the sublimation 2 CdBr2(s) → Cd2Br4(g), layered structure, space group R-3m, 1 formula unit per primitive cell by rev-vdW-DF2 (remark: this method missed its lab check on differences between like compounds; the volume may be wrong, to judge by measurements; this functional's sublimation energies depend on the pseudopotentials) => static sublimation energy (no vibrations) 229.1 kJ/mol, sublimation enthalpy at 298 K 224.3 kJ/mol
solid Mg(C14H29OSi2)2 (C14H29OSi2 has SMILES C[Si](C)(C)[CH-]C=C(CC1CCCO1)[Si](C)(C)C), molecular crystal, space group Pccn, 4 formula units per primitive cell by r²SCAN-D4//rev-vdW-DF2 (remark: the same calculation in rev-vdW-DF2 missed its lab check on differences between like compounds) => static sublimation energy (no vibrations) 153.8 kJ/mol, sublimation enthalpy at 298 K (estimated as the static energy minus 2RT) 148.8 kJ/mol, D4 dispersion part of the static sublimation energy 106.0 kJ/mol
solid Y(C14H26NO2)3 (C14H26NO2 has SMILES COCCN=C(C=C([O-])C(C)(C)C)C(C)(C)C), molecular solid, P21/c, 4 f.u. per primitive cell, assumed isostructural with the erbium analogue by r²SCAN+rVV10//rev-vdW-DF2 (remark: the same calculation in rev-vdW-DF2 missed its lab check on differences between like compounds) => static sublimation energy (no vibrations) 194.1 kJ/mol, sublimation enthalpy at 298 K (estimated as the static energy minus 2RT) 189.1 kJ/mol
solid In(C8H7F3NO2)3 (C8H7F3NO2 has SMILES Cc1nc(C=C([O-])C(F)(F)F)oc1C), molecular crystal, space group Pbca, 8 formula units per primitive cell, hypothetical packing copied from the Al analogue by r²SCAN+rVV10//rev-vdW-DF2 (remark: the same calculation in rev-vdW-DF2 missed its lab check on differences between like compounds) => static sublimation energy (no vibrations) 190.2 kJ/mol, sublimation enthalpy at 298 K (estimated as the static energy minus 2RT) 185.2 kJ/mol